First-principles data

| compound | space group | case | method | result |
|---|---|---|---|---|
| OsFeSb3As | Pm | +1.5% uniaxial strain along [010] | PBEsol | a-axis lattice constant 5.713 Å; lattice parameter b 3.166 Å; lattice parameter c 6.426 Å; ρ 9.806 g/cm^3; average nearest-neighbor distance ⟨dNN⟩ 2.477 Å; min. As–1NN distance 2.377 Å |
| MgAg | No. 221 | using the YAg cell parameters | PBEsol | elastic tensor component C44 20.83 GPa; VRH Poisson's ratio 0.180; longitudinal wave speed cL in a polycrystal 2.533 km s⁻¹; Debye temperature ΘD from the average sound velocity 182.5 K |